Compound	Symmetry	Case	Method	Remark	Work function [eV]
SrPd4Si4	-	(100) film, about 8 Å thick (on the ordered crystal's own axes), with Ni for the outermost Pd	r2SCAN	-	4.21
Ba3Sr	-	(001) surface slab, ~14 Å slab cut parallel to {110} of the cubic parent structure, with La occupying the outermost Ba sites	r2SCAN	-	2.72
tetragonal HgGeSb2	I-42d, #122	(110) slab, thickness t = 6.7 Å	LDA	doubtful	4.83
rhombohedral SrGe2	R-3m, #166	(11-20) slab, thickness t = 4.1 Å	optPBE-vdW	-	3.36
CaBe2Ge2-type SrPd2Sb2	-	(100) slab, thickness t = 6.9 Å	optB88-vdW	-	4.04
Cs2BiF6	P-3m1	(10-10) surface, 11.2 Å film	r2SCAN+SOC	-	5.08
PtPdTe3S	-	Cu_{Pt} center in a sheet, on 1 of 4 sublattice sites	rVV10	doubtful	4.80
monoclinic LaY5Bi6	C2/m, #12	(010) slab, thickness t = 20.0 Å	PBEsol	-	3.93
tetragonal ZrWCoSi2	I-4m2, #119	(100) slab, thickness t = 7.5 Å	HSE06	doubtful	4.39
monoclinic CrPd3Au	C2/c, #15	(001) slab, thickness t = 4.5 Å	r2SCAN	not the ground state	5.04
monoclinic IrSiTe	P2_1/c, #14	(001) slab, thickness t = 11.6 Å	PBEsol	-	4.67
tetragonal YScSb	P4/nmm, #129	(100) slab, thickness t = 6.4 Å	r2SCAN+SOC	-	3.51
orthorhombic Cu2GeSTe2	Imm2, #44	(100) slab, thickness t = 6.2 Å	r2SCAN	-	4.94
orthorhombic CrAs2	Cmc2_1, #36	(010) slab, thickness t = 11.3 Å	BLYP+U	-	4.87
Nb2W	-	(001) surface slab, t ≈ 10 Å, outermost Nb atoms replaced with Ta	vdW-DF	-	3.27
Hf3Ti2In	Cmmm	(010) surface, 6.6 Å film	r2SCAN	-	3.87
HfSnSe4	-	2D slab	LDA	doubtful	6.10
tetragonal Nb3In	P4/mmm, #123	(110) slab, thickness t = 4.8 Å	r2SCAN	-	4.58
Ca2Mg2Cu	-	(11-20) surface slab, approximately 8 Å thick, indexed in the ordered unit cell, with Li on the outermost Ca sites	AM05	-	2.94
tetragonal NbPd	P4/mmm, #123	(110) slab, thickness t = 5.9 Å	r2SCAN+rVV10	-	4.39
CaMg2Cu4	-	(100) film, about 13 Å thick (on the ordered crystal's own axes)	LDA	-	4.24
Sr2NbO4	I4/mmm	(100) surface, 10.0 Å film	HSE06	-	2.12
TaGeTe4	Cmc21	sheet, 2 layers	LDA	-	4.70
tetragonal YCo4Sn6	I-42m, #121	(001) slab, thickness t = 13.9 Å	PBEsol	-	4.68
monoclinic In2PSb	P2_1/m, #11	(010) slab, thickness t = 11.0 Å	r2SCAN	-	4.27
hexagonal ZrAuGa	P6_3mc, #186	(11-20) slab, thickness t = 8.7 Å	PBEsol	-	4.58
orthorhombic Pd2PtGe2	Cmc2_1, #36	(010) slab, thickness t = 20.4 Å	HSE06	-	4.56
tetragonal Sn4BiTe5	I4/m, #87	(110) slab, thickness t = 21.1 Å	r2SCAN+SOC	-	3.99
MgPSe3	-	Si_{P} center in a sheet, dopant: Si, 7.14%	HSE03	doubtful	6.57
rhombohedral SrAg2Zn	R3m, #160	(11-20) slab, thickness t = 4.5 Å	rev-vdW-DF2	-	3.69
Mg2ScCu	I4/mmm	(100) surface, 6.7 Å film	HSE06	-	3.39
tetragonal MoAl	P4/nmm, #129	(100) slab, thickness t = 4.8 Å	vdW-DF-cx	-	4.23